* Ta5W2C7 in R-3m, +1% uniaxial strain along [1-100]: DFT (PBE) N(E) within ~0.4 eV of E_F 0.368 states/eV per atom, strain energy E_s 1.478 meV per atom, uniaxial normal stress (compression negative) 4.264 GPa
* monoclinic K₂Y₂S₃O in Pm: DFT (PBEsol) ΔH_f -2.1 eV atom⁻¹